Computed values

r²SCAN+rVV10//rev-vdW-DF2 run on C6* (chain) → CCCCC* + C* on Ru(0001), chain-C6: a chain of bare carbon atoms (remark: the same calculation in rev-vdW-DF2 missed its lab check) finished: activation barrier from the adsorbed reactant = 1.16 eV